First-principles data

Formula & Symmetry & Case & Theory & Remark & Quadrupole coupling eQVzz/h of ⁹¹Zr [MHz] & Field-gradient asymmetry η \\
\hline
monoclinic ZrO2 & P21/c & Nb on Zr's site, charge 0, spin 1/2, about C1 symmetry, nucleus: Zr with 7 O at 2.05 to 2.28 Å, 3.43 Å from the atom with the most spin & HSE06 & not checked against measurements & -23.3 & 0.10 \\